First-principles data

crystal & space group & functional & result \\
\hline
Ca$_2$GaSn$_2$ & C2/m & DFT (r2SCAN) & elastic constant (C11) 65.0 GPa; elastic constant (C12) 36.7 GPa; elastic constant (C13) 18.8 GPa; elastic constant (C22) 66.6 GPa; elastic constant (C23) 33.5 GPa; elastic constant (C33) 88.9 GPa \\
La2Cu4AuSi3 & P-4m2 & DFT (r2SCAN) & calculated band gap 0.00 eV \\
Ca2IrGa12 & P4/mmm & DFT (r2SCAN) & colour CIELAB (L*) 82; colour CIELAB (a*) -3; colour CIELAB (b*) -1; colour CIELAB (C*) 3 \\
AgAu$_5$Zn & P4/mmm & DFT (r2SCAN) & plasma frequency 7.20 eV; rms Fermi velocity 11.1 ×10⁵ m/s; resistivity times mean free path 11.4 ×10⁻¹⁶ Ω m²; lowest plasma frequency 6.94 eV; highest plasma frequency 7.32 eV; resistivity times mean free path along best axis 11.0 ×10⁻¹⁶ Ω m² \\